First-principles data

O-precovered Ru(0001) (0.25 ML, hcp sites, 2×2), surface Ru atom (bonded to 9 Ru, and to N of the adsorbate; 1.1 Å below the adsorbate-free surface's top heavy atom; one of 2 alike) beside intact adsorbed Zr(NMe2)4, coverage 0.99 per nm² by r2SCAN ΔSCF on r2SCAN+rVV10 geometries (remark: its lab check passed, but had no case like this) → Ru 3d5/2 core-electron binding energy (CEBE) from EF on a scale anchored to one measured line 279.68 eV, Ru 3d5/2 CLS relative to the substrate component -0.31 eV, initial-state contribution to the substrate-referenced ruthenium 3d5/2 binding-energy shift -0.26 eV, final-state contribution to the Ru 3d5/2 core-level shift relative to the substrate peak -0.05 eV